Calculated properties

compound & symmetry & system & method & remark & result \\
\hline
In$_{2}$GaSb$_{3}$ (110) & C2/m, monoclinic & slab thickness = 8.6 Å & hybrid DFT (HSE06) & doubtful & average DOS within approximately ±0.2 eV of the Fermi level 0.249 states/eV per atom \\
Ni$_{7}$Al$_{3}$ (010) & C2/m, monoclinic & slab thickness = 3.6 Å & hybrid DFT (HSE06) & - & average DOS within approximately ±0.2 eV of the Fermi level 0.413 states/eV per atom \\
Nb$_{12}$MoAl$_{3}$ & Pmmm, orthorhombic & substitutional mercury on the aluminum site ($\mathrm{Hg_{Al}}$) (site 1 of 2), 1 in every 6 substituted & OFR2 & - & average DOS within approximately ±0.4 eV of the Fermi level 0.980 states/eV per atom \\
ordered Sn$_{0.1}$Ge$_{0.3}$Si$_{0.6}$ & Imm2, orthorhombic & neutral germanium vacancy defect ($\mathrm{v_{Ge}}$) (site 3 of 3), 30-site supercell & DFT (r2SCAN) & - & largest displacement of a host atom 1.963 Å \\